First-principles data

With DFT (PBEsol), we obtain for the neutral Rb self-interstitial in VRb2Br6 [Fm-3m, No. 225] (36-atom simulation cell, with respect to the elemental phases) a formation energy of -1.59 eV.